Relaxed structures from a DFT study of AlH(N(CH3)2)2 adsorbed on Al/Cu-terminated θ-CuAl2(101)

They can include metastable forms and reference structures, such as a clean host or a free molecule. Learned potentials proposed many of the starting structures, and made any amorphous part.

A slab (Al49C4Cu24H13N2), relaxed in rev-vdW-DF2 with the first 30 atoms held:
92
Lattice="12.0884 0 0 -3.0221 11.6434 0 0 0 22.5" pbc="T T F"
Al 3.979 2.763 6
Al 10.023 2.763 6
Al 0.957 6.644 6
Al 7.001 6.644 6
Al -2.065 10.525 6
Al 3.979 10.525 6
Cu 0 1.254 6.348
Cu 6.044 1.254 6.348
Cu 3.022 5.135 6.348
Cu 9.066 5.135 6.348
Cu 0 9.016 6.348
Cu 6.044 9.016 6.348
Al 0.957 3.626 6.696
Al 7.001 3.626 6.696
Al 3.979 7.507 6.696
Al 10.023 7.507 6.696
Al 0.957 11.388 6.696
Al 7.001 11.388 6.696
Al 2.065 1.235 7.896
Al 8.11 1.235 7.896
Al -0.957 5.116 7.896
Al 5.088 5.116 7.896
Al 2.065 8.997 7.896
Al 8.11 8.997 7.896
Cu 3.022 3.607 8.244
Cu 9.066 3.607 8.244
Cu 0 7.488 8.244
Cu 6.044 7.488 8.244
Cu 3.022 11.369 8.244
Cu 9.066 11.369 8.244
Al 5.063 2.075 8.571
Al 11.118 2.085 8.582
Al 2.043 5.958 8.578
Al 8.069 5.963 8.589
Al -0.973 9.846 8.591
Al 5.068 9.848 8.586
Al 7.021 3.543 9.694
Al 10.012 7.443 9.743
Al 3.957 7.49 9.713
Al 0.986 11.336 9.746
Al 7.004 11.331 9.722
Al 0.967 3.56 9.76
Cu 3.006 2.025 10.145
Cu 9.063 2.033 10.13
Cu -0.043 5.915 10.137
Cu 9.032 9.783 10.114
Cu 6.002 5.959 10.191
Cu 3.038 9.812 10.167
Al 0.973 0.478 10.492
Al 3.99 4.324 10.506
Al 10.037 4.354 10.502
Al 0.933 8.259 10.455
Al 7.068 0.409 10.562
Al 6.823 8.353 10.65
Al 5.065 1.933 11.618
Al 11.105 1.997 11.643
Al 1.986 5.871 11.574
Al 8.079 5.883 11.567
Al -1.055 9.748 11.664
Cu 6.105 4.224 11.914
Cu 3.042 0.405 12.036
Cu 9.137 0.451 12.019
Cu 0.019 4.304 12.036
Cu 2.964 8.174 11.975
Cu 9.047 8.186 12.016
Al 4.985 9.827 12.234
Al 1.658 2.495 12.339
Al 7.739 2.493 12.326
Al -1.384 6.396 12.337
Al 4.616 6.367 12.263
Al 1.579 10.194 12.296
Al 7.846 10.412 12.258
N 4.711 6.418 14.239
H 6.777 6.953 14.278
Al 3.662 8.13 14.292
N 4.795 9.725 14.29
H 3.026 10.933 14.344
H 2.818 5.447 14.488
H 4.236 4.37 14.64
H 6.754 8.945 14.623
H 7.567 0.168 14.663
H 6.431 5.282 14.766
C 6.065 6.321 14.829
C 4.011 10.86 14.836
C 3.85 5.379 14.868
C 6.053 9.663 15.064
H 6.547 10.65 15.069
H 2.79 8.092 15.634
H 6.055 6.626 15.89
H 3.84 10.727 15.919
H 3.823 5.52 15.962
H 5.851 9.372 16.112

A slab (Al49C4Cu24H13N2), relaxed in rev-vdW-DF2 with the first 30 atoms held:
92
Lattice="12.0884 0 0 -3.0221 11.6434 0 0 0 22.5" pbc="T T F"
Al 3.979 2.763 6
Al 10.023 2.763 6
Al 0.957 6.644 6
Al 7.001 6.644 6
Al -2.065 10.525 6
Al 3.979 10.525 6
Cu 0 1.254 6.348
Cu 6.044 1.254 6.348
Cu 3.022 5.135 6.348
Cu 9.066 5.135 6.348
Cu 0 9.016 6.348
Cu 6.044 9.016 6.348
Al 0.957 3.626 6.696
Al 7.001 3.626 6.696
Al 3.979 7.507 6.696
Al 10.023 7.507 6.696
Al 0.957 11.388 6.696
Al 7.001 11.388 6.696
Al 2.065 1.235 7.896
Al 8.11 1.235 7.896
Al -0.957 5.116 7.896
Al 5.088 5.116 7.896
Al 2.065 8.997 7.896
Al 8.11 8.997 7.896
Cu 3.022 3.607 8.244
Cu 9.066 3.607 8.244
Cu 0 7.488 8.244
Cu 6.044 7.488 8.244
Cu 3.022 11.369 8.244
Cu 9.066 11.369 8.244
Al 5.034 2.05 8.566
Al 11.109 2.078 8.592
Al 2.055 5.959 8.605
Al 8.094 5.981 8.575
Al -0.976 9.845 8.583
Al 5.075 9.845 8.585
Al 7.006 3.557 9.616
Al 0.958 3.563 9.759
Al 10.042 7.448 9.756
Al 3.983 7.484 9.75
Al 0.971 11.309 9.763
Al 7.023 11.316 9.752
Cu 2.989 2.034 10.149
Cu 5.988 5.976 10.138
Cu 9.062 9.795 10.148
Cu 9.05 2.047 10.182
Cu -0.008 5.923 10.152
Cu 3.014 9.797 10.154
Al 0.963 0.477 10.514
Al 7.015 0.466 10.548
Al 3.916 4.409 10.458
Al 10.06 4.364 10.497
Al 0.995 8.241 10.507
Al 6.998 8.274 10.508
Al 5.023 1.975 11.586
Al 8.054 5.842 11.554
Al -0.992 9.736 11.646
Al 11.097 1.988 11.669
Cu 6.051 4.241 11.74
Al 2.003 5.886 11.703
Al 5.033 9.736 11.699
Cu 3.048 0.406 12.034
Cu 9.099 0.411 12.006
Cu 0.02 4.301 12.048
Cu 3.088 8.153 12.049
Cu 9.075 8.165 12.027
Al 1.667 2.512 12.34
Al -1.369 6.385 12.335
Al 7.706 10.265 12.337
Al 7.73 2.591 12.363
Al 4.669 6.284 12.449
Al 1.668 10.24 12.351
Al 5.721 3.857 14.048
H 7.12 6.637 14.179
N 7.493 2.944 14.343
H 8.728 4.68 14.304
N 5.177 5.767 14.362
H 6.528 1.089 14.741
C 6.244 6.676 14.847
H 4.682 3.013 14.926
H 9.55 3.206 14.879
C 8.596 3.762 14.899
H 3.206 5.191 14.93
H 5.888 7.721 14.873
H 8.278 1.109 15.1
C 7.348 1.702 15.141
C 4.005 5.865 15.269
H 3.612 6.896 15.278
H 8.384 4.045 15.945
H 6.564 6.397 15.867
H 7.121 1.941 16.194
H 4.287 5.579 16.297

A slab (Al49C4Cu24H13N2), relaxed in rev-vdW-DF2 with the first 30 atoms held:
92
Lattice="12.0884 0 0 -3.0221 11.6434 0 0 0 22.5" pbc="T T F"
Al 3.979 2.763 6
Al 10.023 2.763 6
Al 0.957 6.644 6
Al 7.001 6.644 6
Al -2.065 10.525 6
Al 3.979 10.525 6
Cu 0 1.254 6.348
Cu 6.044 1.254 6.348
Cu 3.022 5.135 6.348
Cu 9.066 5.135 6.348
Cu 0 9.016 6.348
Cu 6.044 9.016 6.348
Al 0.957 3.626 6.696
Al 7.001 3.626 6.696
Al 3.979 7.507 6.696
Al 10.023 7.507 6.696
Al 0.957 11.388 6.696
Al 7.001 11.388 6.696
Al 2.065 1.235 7.896
Al 8.11 1.235 7.896
Al -0.957 5.116 7.896
Al 5.088 5.116 7.896
Al 2.065 8.997 7.896
Al 8.11 8.997 7.896
Cu 3.022 3.607 8.244
Cu 9.066 3.607 8.244
Cu 0 7.488 8.244
Cu 6.044 7.488 8.244
Cu 3.022 11.369 8.244
Cu 9.066 11.369 8.244
Al 5.06 2.077 8.586
Al 11.132 2.097 8.59
Al 2.061 5.947 8.594
Al 8.078 5.963 8.574
Al 5.075 9.844 8.605
Al -0.982 9.851 8.589
Al 7.015 3.574 9.715
Al 3.954 7.454 9.734
Al 10.025 7.451 9.736
Al 7.012 11.361 9.731
Al 0.988 3.555 9.78
Al 0.969 11.327 9.76
Cu 3.016 2.04 10.145
Cu 9.053 2.048 10.125
Cu 0.022 5.914 10.129
Cu 3.005 9.82 10.136
Cu 6.014 5.975 10.206
Cu 9.044 9.828 10.196
Al 0.966 0.51 10.518
Al 6.976 0.538 10.485
Al 10.102 4.327 10.51
Al 3.982 4.412 10.543
Al 1.013 8.238 10.5
Al 7.014 8.326 10.451
Al 8.133 5.845 11.538
Al -0.97 9.729 11.594
Al 5.03 9.83 11.631
Al 5.028 2.011 11.672
Al 11.077 1.977 11.7
Al 2.108 5.923 11.702
Cu 3.05 0.412 12.037
Cu 9.065 0.446 11.98
Cu 0.063 4.319 12.049
Cu 6.103 4.299 11.956
Cu 9.065 8.13 12
Cu 3.076 8.205 12.023
Al 7.716 2.516 12.331
Al -1.236 6.482 12.296
Al 1.687 2.513 12.356
Al 5.236 7.075 12.377
Al 1.674 10.264 12.358
Al 7.758 10.393 12.39
Al 7.866 8.084 14.143
N 6.039 7.26 14.213
H 6.952 5.322 14.313
H -2.048 9.794 14.323
N 7.92 10.093 14.341
H 4.84 8.988 14.603
H 5.945 10.786 14.749
H -2.564 11.445 14.773
H 5.255 5.374 14.866
C 6.212 5.926 14.859
C 9.282 10.373 14.874
C 5.108 8.036 15.078
H 10.258 0.25 15.246
H 4.173 7.473 15.238
C 6.951 10.829 15.183
H 8.534 7.536 15.496
H 6.563 6.047 15.897
H 9.341 10.088 15.937
H 5.57 8.231 16.062
H 6.933 10.412 16.205

A slab (Al49C4Cu24H13N2), relaxed in rev-vdW-DF2 with the first 30 atoms held:
92
Lattice="12.0884 0 0 -3.0221 11.6434 0 0 0 22.5" pbc="T T F"
Al 3.979 2.763 6
Al 10.023 2.763 6
Al 0.957 6.644 6
Al 7.001 6.644 6
Al -2.065 10.525 6
Al 3.979 10.525 6
Cu 0 1.254 6.348
Cu 6.044 1.254 6.348
Cu 3.022 5.135 6.348
Cu 9.066 5.135 6.348
Cu 0 9.016 6.348
Cu 6.044 9.016 6.348
Al 0.957 3.626 6.696
Al 7.001 3.626 6.696
Al 3.979 7.507 6.696
Al 10.023 7.507 6.696
Al 0.957 11.388 6.696
Al 7.001 11.388 6.696
Al 2.065 1.235 7.896
Al 8.11 1.235 7.896
Al -0.957 5.116 7.896
Al 5.088 5.116 7.896
Al 2.065 8.997 7.896
Al 8.11 8.997 7.896
Cu 3.022 3.607 8.244
Cu 9.066 3.607 8.244
Cu 0 7.488 8.244
Cu 6.044 7.488 8.244
Cu 3.022 11.369 8.244
Cu 9.066 11.369 8.244
Al 5.044 2.079 8.605
Al 11.116 2.064 8.61
Al 2.065 5.969 8.599
Al 8.072 5.958 8.582
Al 5.093 9.837 8.603
Al -0.977 9.854 8.562
Al 0.93 3.573 9.731
Al 10.004 7.461 9.718
Al 7.011 3.571 9.761
Al 4.015 7.442 9.764
Al 0.973 11.324 9.775
Al 7.014 11.333 9.786
Cu 9.046 2.052 10.147
Cu 6.04 5.926 10.146
Cu -0.02 5.954 10.098
Cu 3.05 9.787 10.128
Cu 2.986 2.076 10.246
Cu 9.035 9.837 10.178
Al 1.017 0.508 10.449
Al 1.083 8.208 10.446
Al 7.043 0.46 10.506
Al 4.017 4.429 10.474
Al 9.968 4.44 10.485
Al 6.981 8.3 10.53
Al -0.926 9.614 11.452
Al 5.09 2.003 11.589
Al 11.098 2.093 11.633
Al 8.037 5.917 11.689
Al 1.987 5.957 11.714
Al 5.101 9.787 11.72
Cu -0.068 4.403 11.942
Cu 3.065 0.3 12.025
Cu 9.109 0.435 12.02
Cu 9.051 8.223 12.007
Cu 6.081 4.307 12.051
Cu 3.118 8.168 12.055
Al 2.114 3.336 12.283
Al -1.38 6.472 12.306
Al 1.763 10.213 12.309
Al 7.724 2.511 12.355
Al 4.787 6.431 12.383
Al 7.941 10.507 12.474
Al 0.981 0.956 13.238
H 2.507 0.157 13.526
N 1.754 2.578 14.122
N 8.922 11.3 14.148
H -1.673 9.776 14.273
H 3.734 1.804 14.367
H -0.128 3.55 14.391
H 10.375 1.055 14.533
C 2.982 2.368 14.935
C 0.819 3.4 14.931
C -2.416 10.271 14.914
C 10.945 0.276 15.06
H 1.248 4.393 15.146
H 3.413 3.343 15.219
H 8.982 9.497 15.292
H 7.206 11.162 15.421
H -1.894 10.726 15.773
H 11.447 0.722 15.937
H 2.75 1.808 15.858
H 0.614 2.894 15.891

A slab (Al49C4Cu24H13N2), relaxed in rev-vdW-DF2 with the first 30 atoms held:
92
Lattice="12.0884 0 0 -3.0221 11.6434 0 0 0 22.5" pbc="T T F"
Al 3.979 2.763 6
Al 10.023 2.763 6
Al 0.957 6.644 6
Al 7.001 6.644 6
Al -2.065 10.525 6
Al 3.979 10.525 6
Cu 0 1.254 6.348
Cu 6.044 1.254 6.348
Cu 3.022 5.135 6.348
Cu 9.066 5.135 6.348
Cu 0 9.016 6.348
Cu 6.044 9.016 6.348
Al 0.957 3.626 6.696
Al 7.001 3.626 6.696
Al 3.979 7.507 6.696
Al 10.023 7.507 6.696
Al 0.957 11.388 6.696
Al 7.001 11.388 6.696
Al 2.065 1.235 7.896
Al 8.11 1.235 7.896
Al -0.957 5.116 7.896
Al 5.088 5.116 7.896
Al 2.065 8.997 7.896
Al 8.11 8.997 7.896
Cu 3.022 3.607 8.244
Cu 9.066 3.607 8.244
Cu 0 7.488 8.244
Cu 6.044 7.488 8.244
Cu 3.022 11.369 8.244
Cu 9.066 11.369 8.244
Al 5.067 2.08 8.578
Al 11.119 2.086 8.585
Al 2.021 5.934 8.571
Al 8.066 5.959 8.592
Al -0.975 9.837 8.602
Al 5.075 9.86 8.585
Al 3.988 7.438 9.629
Al 7.015 3.557 9.743
Al 0.962 11.357 9.749
Al 0.976 3.544 9.772
Al 10.018 7.438 9.754
Al 7.025 11.33 9.753
Cu 9.059 2.032 10.141
Cu -0.037 5.913 10.145
Cu 2.968 9.847 10.129
Cu 9.051 9.797 10.148
Cu 3.007 2.021 10.152
Cu 5.999 5.94 10.211
Al 0.987 0.472 10.505
Al 7.001 0.5 10.512
Al 3.988 4.315 10.518
Al 10.033 4.35 10.505
Al 0.933 8.269 10.475
Al 7.007 8.258 10.504
Al 11.093 1.973 11.647
Al 1.999 5.865 11.565
Al 8.058 5.852 11.642
Al 5.029 9.761 11.596
Al 5.027 1.951 11.69
Al -1.03 9.752 11.68
Cu 3.089 8.134 11.783
Cu 3.073 0.377 12.047
Cu 9.083 0.414 12.026
Cu 0.029 4.287 12.039
Cu 6.061 4.259 11.992
Cu 9.073 8.171 12.038
Al 7.705 2.5 12.331
Al -1.395 6.358 12.334
Al 7.694 10.262 12.341
Al 1.662 2.464 12.353
Al 4.57 6.3 12.389
Al 1.603 10.139 12.445
Al 3.875 8.652 14.016
H 0.928 7.774 14.234
N 4.514 6.759 14.341
N 2.098 9.55 14.335
H 6.542 7.408 14.433
H 2.601 5.863 14.619
H 3.026 11.405 14.825
C 1.044 8.66 14.878
H 0.07 9.179 14.925
H 6.267 5.739 15.008
C 5.848 6.76 14.99
H 4.859 9.502 14.955
H 3.974 4.845 15.128
C 3.594 5.881 15.098
C 2.241 10.74 15.214
H 1.293 11.303 15.254
H 1.302 8.327 15.9
H 5.777 7.141 16.023
H 3.482 6.238 16.137
H 2.524 10.435 16.235
